Calculated properties

According to r²SCAN, monoclinic Ru3CoAgAl5 [Cm, #8] has an electronic DOS in a window of about ±0.4 eV centered on the Fermi energy of 0.360 states/eV per atom, a spin polarisation near the Fermi level of -20.04 % and a max. atomic spin moment ms of 2.060 μ_B.

According to r²SCAN+SOC, the Pt_Sc^× defect (4-fold site) in hexagonal Sc6PtSe2 [P-62m, #189] (27-atom simulation cell) has an electronic DOS in a window of about ±0.4 eV centered on the Fermi energy of 0.818 states/eV per atom.

According to HSE, the Sr_Nb defect in trigonal Nb2C (niobium subcarbide) [P-3m1, #164] (site fraction 1/18) has an electronic DOS in a window of about ±0.4 eV centered on the Fermi energy of 0.364 states/eV per atom.

At the GGA-PBEsol level, ScPdCu3Ni [R3m] shows an electronic DOS in a window of about ±0.4 eV centered on the Fermi energy of 0.470 states/eV per atom and an energy of mixing ΔE_mix (reference states: ScPdNi4 and ScPdCu4, both in space group F-43m) of -12.40 meV/atom.

According to HSE, Li3AgO4 [Pmmm] has an electronic DOS in a window of about ±0.4 eV centered on the Fermi energy of 0.150 states/eV per atom.

At the r²SCAN-L level, hexagonal WRh3 [P63/mmc, #194] shows an electronic DOS in a window of about ±0.4 eV centered on the Fermi energy of 0.724 states/eV per atom.

According to WC, cubic Ti3Sb [Pm-3n, #223] has an electronic DOS in a window of about ±0.4 eV centered on the Fermi energy of 1.514 states/eV per atom.

According to SG4, D022 niobium trialuminide [I4/mmm, #139] has an electronic DOS in a window of about ±0.4 eV centered on the Fermi energy of 0.172 states/eV per atom.

At the GGA-PBEsol level, MnCo2PdNi4 [P-4m2] shows an electronic DOS in a window of about ±0.4 eV centered on the Fermi energy of 1.387 states/eV per atom, a spin polarisation near the Fermi level of -31.66 % and a max. atomic spin moment ms of 2.941 μ_B.

According to r²SCAN+rVV10, a neutral Ni interstitial in BaIrNiAs2 [I-4m2] (25-atom cell) has an electronic DOS in a window of about ±0.4 eV centered on the Fermi energy of 0.537 states/eV per atom.

At the AM05 level, Cd substituting for Al (next to 4 Co and 4 Ni) in CoNi3Al4 [Pmmm] (1 in 16) shows an electronic DOS in a window of about ±0.4 eV centered on the Fermi energy of 0.533 states/eV per atom.

At the LDA (VWN) level, Ge substituting for Sn in Pd5SnP [P4/mmm] (1 in 4) shows an electronic DOS in a window of about ±0.4 eV centered on the Fermi energy of 0.413 states/eV per atom.

According to vdW-DF3-opt2, S substituting for As in La2PdZnAs2O2 [P-4m2] (1 in 8) has an electronic DOS in a window of about ±0.4 eV centered on the Fermi energy of 0.318 states/eV per atom.

At the r²SCAN level, monoclinic Hf2Zr5NbN8 [P2/m, #10] shows an electronic DOS in a window of about ±0.4 eV centered on the Fermi energy of 0.311 states/eV per atom.

According to optB88-vdW, the In_Sn defect (site 2 of 4) in orthorhombic SnGe2 [Pmm2, #25] (site fraction 1/8) has an electronic DOS in a window of about ±0.4 eV centered on the Fermi energy of 0.110 states/eV per atom.

According to HSE, the V_B^× defect in orthorhombic Ti4BN2 [Cmcm, #63] (42-atom simulation cell) has an electronic DOS in a window of about ±0.4 eV centered on the Fermi energy of 0.323 states/eV per atom.